Nb2VCu (Ama2)
functional: r2SCAN
density of states within about 0.2 eV of the Fermi level: 0.929 states/eV per atom
spin polarisation near the Fermi level: 36.05 %
largest spin moment on one atom: 1.068 μB

La2Rh (R-3m), -1.6% biaxial strain in the (0001) plane
functional: HSE06
computed band gap: 0.00 eV